RPBE ΔSCF on r²SCAN+rVV10 geometries predicts that a surface Mo atom (bonded to 10 Mo, and to Cl of the adsorbate; level with the adsorbate-free surface's top heavy atom; one of 5 alike) beside the adsorbed product of the step TiCl4 → TiCl3* + Cl* on clean Mo(110) (coverage 0.89 per nm²) (remark: its lab check passed, but had no case like this; the product may have lower forms) has a BE(Mo 3d5/2) relative to the Fermi edge with single-line experimental calibration of 227.73 eV and a Mo 3d5/2 chemical shift referenced to the substrate's own Mo 3d5/2 line of -0.17 eV.